When gaseous Ru(OOH)F4 is calculated with PW6B95-D3(BJ)//ωB97X-D3(BJ), the doublet-minus-quartet energy is -0.7 kJ mol⁻¹.
When gaseous Co(Me-amd)2 (Me-amd: N,N'-dimethylacetamidinate) is calculated with PW6B95-D3(BJ)//ωB97X-D3(BJ), the doublet-minus-quartet energy is 22.3 kJ mol⁻¹.